{"compound": "rocksalt NaF", "system": "(001) surface, 11.7 Å film", "method": "SevenNet-l3i5 (machine-learned potential)", "E_surf [J m-2]": 0.28}
{"compound": "ZrCuSiP", "space_group": "P4/nmm, No. 129", "system": "(100) surface, 7.1 Å film", "method": "PET-MAD-S 1.6 (machine-learned potential)", "E_surf [J m-2]": 1.93}